Computed values

The F_C defect in 3R graphite (carbon) (substituted fraction x = 1/32) was studied in rev-vdW-DF2, where its cell parameter a equals 2.464 Å, its cell length c equals 10.41 Å, its mean dopant-site bond length (CN = 3) equals 1.984 Å and its atomic volume change ΔΩ/Ω0 equals 4.210 %.

Hg3 Li8 Na4 Pb1 (Pm-3m) was studied in DFT (r2SCAN), where its cell volume per atom equals 20 Å³/atom.

The (100) surface of ordered W0.5Mo0.5 (Cmmm) (thickness t = 6.4 Å) was studied in SevenNet-0 (machine-learned potential), where its surface energy σ equals 4.2 J m-2.

Within rev-vdW-DF2, an ultrathin sheet of Co1 Fe1 P2 S6 (C2) (1-layer-thick film) is found to have an electron affinity of 5.2 eV.

The (11-20) surface of lanthanum lutetium oxide (LaLuO3) (P3m1) (thickness t = 7.5 Å) was studied in HSE06@PBE, where its electron affinity equals 1.1 eV.

Experiment gives NaSbO3 (R-3) a band gap of 3.6 eV (ilmenite). Within DFT (LDA), ilmenite sodium antimonate (R-3) is found to have a calculated energy gap of 2.8 eV.

Co2 In1 N1 Ti1 (P4/mmm) was studied in DFT-PBEsol, where its cell volume per atom equals 12 Å³/atom.

The (10-10) surface of Mo1 N2 Ti1 (P-3m1) (thickness t = 7.4 Å) was studied in DFT-PBEsol, where its work function Φ equals 4.3 eV.

Within rVV10, the neutral Vac_I defect (next to 1 Ag and 3 Cu) in Ag1 Cu1 I2 (P3m1) (vs. pure elements, 36 atoms/cell) (remark: doubtful: it includes the strain energy of another functional's geometry) is found to have an E_f of 4.0 eV.

C1 N2 Zr3 (Immm) was studied in DFT-PBE, where its electronic DOS in a window of about ±0.2 eV centered on the Fermi energy equals 0.283 states/eV per atom.

The (010) surface of AsSbSTe2 (C2/m) (6.1 Å film) was studied in DFT-PBE (remark: doubtful: the gap is so narrow that the bands may be crossed or inverted), where its calculated Eg (direct) equals 0.137 eV.

Within DFT-PBE, the Fe_Ni defect (site 1 of 3) in Al7 Ni6 Ru1 (P4/mmm) (8.33% Fe doping) is found to have a cell parameter a of 2.939 Å, a cell length c of 20.00 Å, a mean dopant-site bond length (CN = 14) of 2.678 Å and an atomic volume change ΔΩ/Ω0 of -0.099 %.

Within DFT-PBEsol, Ir2 Nb1 O8 W1 (Cmmm) is found to have an electronic DOS in a window of about ±0.4 eV centered on the Fermi energy of 0.320 states/eV per atom.

The (010) surface of Ge3 S1 Te2 (Cm) (thickness t = 8.1 Å) was studied in hybrid DFT (HSE06), where its IP equals 5.1 eV.

Within vdW-DF-cx, the (11-20) surface of IGZO (InGaZnO4) (R3m) (thickness t = 4.9 Å) is found to have a surface energy σ of 1.4 J m-2.

Within DFT-PBE, the (11-20) surface of RbKH2 (R-3m) (4.1 Å film) is found to have a surface energy σ of 0.2 J m-2.

The neutral Vac_Ge defect (site 3 of 7) in ordered Ge0.875Sn0.125 (P3m1) (simulation box of 32 atoms) was studied in DFT-PBEsol, where its average outward movement of the atoms coordinating the defect site equals -0.530 Å and its maximum host-atom displacement equals 1.936 Å.

Within MACE-MPA-0 (machine-learned potential), SnGeCSi2 (Cm) is found to have a θD from elastic constants of 311.2 K.

Within PET-OMat-S (machine-learned potential), the (001) surface of tin carbide (SnC) (Fm-3m) (thickness t = 4.7 Å) is found to have a surface energy σ of 0.6 J m-2.

Within DFT-PBEsol, Cu4ICl3 (P-43m) (remark: doubtful: differences from other cells or methods may come from unequal k-meshes, smearings or other settings) is found to have an εs of 9.

Within DFT (LDA), the (001) surface of zirconium diarsenide (ZrAs2) (Pnma) (thickness t = 18.2 Å) (remark: doubtful: it includes the strain energy of another functional's geometry) is found to have a surface energy σ of 1.5 J m-2.

Within HSE06@PBE, the (11-20) surface of GaBAsSb (R3m) (7.7 Å film) is found to have a calculated energy gap of 1.2 eV.

Within DFT (r2SCAN), the (110) surface of cubic sodium bismuthide (thickness t = 13.4 Å) is found to have an electron affinity of 3.4 eV.

Within SevenNet-0 (machine-learned potential), Hf1 O9 Pb1 Si3 (P-6c2) is found to have a formation energy per atom of -2.8 eV atom⁻¹.

Within HSE06@PBE, an ultrathin sheet of Ca1 Cd1 H4 O4 (P2/m) (1-layer-thick film) is found to have a calculated energy gap of 4.4 eV.

A neutral Cu-on-Ru antisite in RuCuAl4 (I422) (24-atom cell) was studied in DFT-PBEsol, where its average outward movement of the atoms coordinating the defect site equals 0.005 Å and its maximum host-atom displacement equals 0.082 Å.

Within DFT-PBEsol, the neutral Se_Pb defect (site 3 of 3) in Pb5 Se8 Sn3 (P2/m) (simulation box of 32 atoms) (remark: doubtful) is found to have a net μ_spin per cell of 0.246 μB and a maximum site-projected spin moment of 0.068 μB.

Within DFT (r2SCAN), the neutral Vac_Te defect (5-fold site) in Cs2 Te3 (Cc) (in the cesium-rich limit, using a cell of 30 atoms) (remark: doubtful: it includes the strain energy of another functional's geometry) is found to have an E_f of 0.1 eV.

Experiment gives IrO2 (P42/mnm) a formation enthalpy of -250 kJ/mol. anatase-type iridium oxide was studied in DFT-PBEsol, where its formation energy per atom equals -0.6 eV atom⁻¹.

Within DFT-PBE, the (111) surface of Cu3 Pt1 (Pm-3m) (thickness t = 4.3 Å) is found to have a work function Φ of 5.0 eV.

Within optB88-vdW, the neutral Vac_Ag defect in Ag1 Li3 (Fm-3m) (in the silver-rich limit, using a cell of 32 atoms) (remark: doubtful: it includes the strain energy of another functional's geometry) is found to have an E_f of 1.1 eV.

ordered ZnS0.75Se0.25 (Cm) was studied in DFT-PBEsol, where its cell volume per atom equals 20 Å³/atom.